DFT results

Q: What does rev-vdW-DF2 give for the band of the Si-H stretch of SiH bonded to three Si (2 modes per cell) at the reacting site after the step Ga(CH3)3(g) → Ga(CH3)2* + CH3* (at two bonded surface atoms (bare Si and bare Si)) on Si(110) surface with all other sites capped by H (1.3 nm² cell) (remark: the product may have lower forms)?
A: The intensity-weighted band center in the harmonic approximation is 2048 1/cm.

Q: What does r²SCAN+rVV10 give for the band of the symmetric C-H stretch of CH3 bonded to Si (3 modes per cell) at the reacting site before the step O-SiMe3* + SiCl4 → O-SiCl3* + SiMe3Cl (earlier: SiMe3(NMe2) binds at O-H and loses NMe2 as HNMe2) on α-cristobalite SiO2(101) with 4.9 single silanols per nm² (1.6 nm² cell) (remark: such values missed their lab check in r2SCAN+rVV10)?
A: The intensity-weighted band center in the harmonic approximation is 3008 1/cm, the 0→1 transition wavenumber (Morse oscillator estimate) is 2882 1/cm and the harmonic wavenumber after deuteration (H → D) is 2162 1/cm.

Task: estimate the HSE06 at r²SCAN's lattice result for Mn on Ga's site next to Si on Ga's site in wurtzite GaN [P63mc] (charge 0, Cs symmetry, local vibrational mode: the 2nd highest of 8) (remark: may lie within the host's longitudinal optical band).
Answer: harmonic frequency ω 781 1/cm

Q: What does r²SCAN+rVV10 give for a gain peak (mostly the symmetric C-H stretch of CH3 bonded to C) in the infrared difference spectrum (after less before, reacting groups only, field normal to the surface, 20 cm-1 line width) of the step Ru(dmbd)(CO)3 → Ru(dmbd)(CO)2* + CO (dmbd = 2,3-dimethylbutadiene) on β-Si3N4(0001) with 6.0 NH2 and 6.0 NH per nm² (1.5 nm² cell) (remark: such values missed their lab check in r2SCAN+rVV10; the product may have lower forms)?
A: The harmonic frequency ω is 3004 1/cm.

Q: What does rev-vdW-DF2 give for the band of the symmetric C-H stretch of CH3 bonded to Al (the higher in wavenumber of 2 such; one mode per cell) at the reacting site before the step AlMe2* → AlMe* + Me* (earlier: AlMe3 monomer dissociates at its bond to Me) on bare amorphous InGaZnO4 (1.2 nm² cell) (remark: such values missed their lab check in r2SCAN+rVV10; one small patch, and a learned potential made the glass)?
A: The harmonic frequency ω is 2913 1/cm.

Q: What does hybrid DFT (HSE06) give for S on Ge's site next to interstitial O in diamond-cubic Ge [Fd-3m] (at the measured lattice, charge +1, Cs symmetry, local vibrational mode: the 3rd highest of 3) (remark: the cell may be too small)?
A: The vibrational wavenumber in the harmonic approximation using a cell with 64 sites and a single k point is 310 1/cm.